DFT results

Calculations on WMo$_3$S$_4$Te$_4$ (No. 6) with PBE+D3(BJ) yield a ΔE$_f$ of -0.5 eV per atom.
Calculations on the (100) surface plane of famatinite-type Cu$_3$SbSe$_4$ (14.1 Å thick) with r2SCAN (remark: doubtful: the cell's symmetry or starting geometry may have kept it from a lower structure) yield a vacuum work function of 5.5 eV.
Calculations on zinc-blende CdTe (F-43m) with PBEsol yield a polycrystalline P-wave velocity of 3.203 km s⁻¹, a v$_t$ (polycrystal) of 1.546 km s⁻¹ and a Debye temperature from elastic wave velocities of 159.3 K. Experimentally, CdTe (F-43m) has a longitudinal speed of sound of 3.08 km/s, a transverse speed of sound of 1.7 km/s (zincblende, 300 K) and a Debye temperature of 160 K (zincblende, calorimetric, low-temperature limit).
Calculations on a two-dimensional crystal of ordered Cd$_{0.5}$Zn$_{0.5}$Cl$_2$ (No. 10) (1 layer thick) with PBE+D3(BJ) yield an ionisation energy of 7.8 eV.
With r2SCAN+rVV10, we obtain for a two-dimensional crystal of VCrP$_2$Se$_8$ (No. 5) (N = 2 layers) a magnetic moment of 0.4 μB/atom.
Calculations on the (001) surface of rock-salt PbSe (Fm-3m) (18.6 Å film) with PBE yield a surface energy per unit area of 0.2 J/m^2.
Calculations on the (110) surface of LaSO (Cmce) (10.9 Å film) with LDA yield an ionisation energy of 3.5 eV.
With PBE, we obtain for the (11$\bar{2}$0) surface plane of Ag$_3$Ge (No. 187) (5.7 Å thick) a computed band gap E$_g$ of 0.0 eV.